gamma′-GaSe, bands: hse06, direction: fastest, kelvin: 300, field: 100, length: 50
functional: ensemble Monte Carlo (on r2SCAN's valleys corrected by HSE06)
maximum of the electron velocity–field curve: 1.06 10⁷ cm/s
E-field to attain 90% of max. electron velocity: 13 kV/cm
drop in electron drift velocity from its peak to its value at twice the peak field: 9 %
drift velocity of electrons in an electric field of 100 kV/cm: 0.79 10⁷ cm/s
average energy per electron in an electric field of 100 kV/cm: 0.439 eV
mean electron velocity over the first 50 nm of travel (E = 100 kV/cm): 2.36 10⁷ cm/s

AgCuIn2S4 [Pc], bands: hse06, direction: fastest, kelvin: 300, field: 100, length: 50
functional: ensemble Monte Carlo (on r2SCAN's valleys corrected by HSE06)
maximum of the electron velocity–field curve: 1.97 10⁷ cm/s
E-field to attain 90% of max. electron velocity: 20 kV/cm
electric field at peak electron drift velocity: 28 kV/cm
drop in electron drift velocity from its peak to its value at twice the peak field: 29 %
drift velocity of electrons in an electric field of 100 kV/cm: 0.89 10⁷ cm/s
average energy per electron in an electric field of 100 kV/cm: 0.986 eV